Au$_4$Mg$_2$S$_3$Se$_5$ in P1 by PBEsol0 => alloy formation enthalpy from the I41/a parent compounds MgAu$_2$Se$_4$ and MgAu$_2$S$_4$ 4.545 meV per atom